Simulation summary

ordered In0.75Al0.25N (No. 160) by HISS -> theoretical lowest direct band-gap energy E_dir 1.932 eV
CaAu2Ag2 (I4/mmm) by optB88-vdW -> average DOS within approximately ±0.2 eV of the Fermi level 0.347 states/eV per atom